| crystal | system | theory | remark | result |
|---|---|---|---|---|
| bare W(110) surface | reaction Hf(NMe2)4 → C8H23HfN4* + H* (by C-H scission; Hf(NMe2)4 = tetrakis(dimethylamido)hafnium) at a full inhibitor layer of trimethylamine (bound by NMe3 → C3H8N* + ½ H2; 3.4 per nm²), 1.48 nm² cell, gas at 10 Pa | transition-state theory on rev-vdW-DF2//r²SCAN+rVV10 | not checked against measurements; an unconfirmed saddle; the inhibitors move aside, over an unknown barrier; with estimated vibrations | Arrhenius E_a of the reaction from the adsorbed state at 250 °C 0.88 eV; decadic logarithm of the rate coefficient in s⁻¹ for reaction out of the adsorbed state at 250 °C 0.0; log10 of the rate constant of the reverse reaction in s⁻¹ at 250 °C 12.3; log10 of the fraction of impinging molecules that react at 250 °C -14.4 |
| gaseous TeH(NMe2) | name: (dimethylamido)hydridotellurium | ωB97X-D3(BJ) | - | center–ligand internuclear distance R(Te–H) 1.669 Å; internuclear separation R(Te–N) 2.004 Å; H–Te–N valence angle 97 deg |
| amorphous InGaZnO4 with 6.9 OH groups/nm² | O atom (bonded to H and C, and to Ga of the surface; donating an H bond to O) of intact adsorbed MeOH, coverage 0.86 per nm² | HSE06 ΔSCF on r²SCAN+rVV10 geometries | its lab check passed, but had no case like this; one small patch, and a learned potential made the glass; the surface is metastable, as it has a lower form; at best metastable, as a reacted form is lower | O 1s XPS peak position on a binding-energy scale zeroed at the adsorbate-free surface's vacuum level and calibrated with one measured line 538.26 eV; ΔE_B(O 1s) relative to the substrate line 3.73 eV |
| LaF3(0001) | reaction LaCl3* → La vacancy + LaCl3(g) at a top La atom (originally bonded to 9 F), 1.33 nm² cell | RPBE//r²SCAN+rVV10 | not checked against measurements | energy to desorb the etch product 3.08 eV |
| hydroxylated monoclinic-phase ZrO2 (-111), bridging OH site density 4.5 per nm² | reaction O-H* + Hf(NMe2)4 → O-Hf(NMe2)3* + HNMe2 (first ligand exchange), 1.33 nm² cell | ωB97M-V//r²SCAN+rVV10 | r2SCAN+rVV10 missed its lab check on barriers | E_a (relative to the adsorbed state) 0.41 eV; energy of the transition state above the separated reactants -2.85 eV; reverse activation energy from the adsorbed products 0.84 eV; overall energy barrier including desorption (largest rise from any state to a later one) 0.68 eV |
| alpha-quartz SiO2 | arsenic incorporated on the oxygen sublattice (As_O), net spin 1 μB at charge +2 and 0 μB at charge +1, in a metastable form at charge +1 | HISS | it has rearranged away from the named sites; a lower state was found; this method missed its lab check | (2+/1+) level relative to the valence band maximum 3.93 eV; (2+/1+) level's depth below the conduction band minimum 5.05 eV |
| the reaction Ir(cyclo[C(CHCH3)CHCHCHCH])(chd)* → Ir(chd)* + cyclo[C(CHCH3)CHCHCHCH]* on Ir(211) | chd: 1,3-cyclohexadiene | rev-vdW-DF2 | this method puts whole depositions too far uphill | reaction energy at infinite separation of the adsorbed species -0.75 eV |
| gas-phase reaction ZnCl2(OMe2) → ZnCl2 + Me2O | - | r²SCAN-D4//PBE0-D3(BJ) | not checked against measurements | bond strength as the dissociation enthalpy at T = 298 K 68.6 kJ mol⁻¹ |
| indium gallium oxide (amorphous, 1 In per 1 Ga) | O atom (bonded to 3 In; 3.35 Å from the defect) at interstitial H (charge +1; as a hydroxyl; nearest metals In at 2.7 Å, In at 2.7 Å, In at 2.9 Å, Ga at 2.9 Å and In at 3.0 Å) | r2SCAN meta-GGA | such values missed their lab check; a learned potential made the glass | NQCC C_Q for ¹⁷O 4.74 MHz; asymmetry η_Q of the quadrupole coupling tensor 0.65 |
| RhCl(CO)2* fragmentation step giving RhCl(CO)* + CO* on a RhAl(110) slab with an Al/Rh mixed termination | - | harmonic transition-state theory on RPBE//rev-vdW-DF2 | it probably has a faster way to split | log10 of the forward rate constant in s⁻¹ at 200 °C 11.0; log10 of the forward rate constant in s⁻¹ at 300 °C 11.4; log10 of the forward rate constant in s⁻¹ at 400 °C 11.6; log₁₀(k_−1/s⁻¹), reverse step, per site with θ = 1 for each reacting adsorbate, T = 300 °C 3.5; log10 of the probability of reaction per surface impingement from the gas at 300 °C 0.0 |
| reaction cyclo[C(CH2CH3)(Si)CHCHCHCH]* → (EtCp)* + Si* on Ni/Si-terminated NiSi(010) (axes b < a < c) | - | optB88-vdW//rev-vdW-DF2 | not checked against measurements | reaction energy at infinite separation of the adsorbed species -0.44 eV |
| gaseous InEt3⁻ | doublet, anion of: triethylindium | ωB97X-D3(BJ) | - | center–ligand internuclear distance R(In–C) 2.233 Å; minimum C-In-C angle 105 deg; largest ∠C–In–C 110 deg |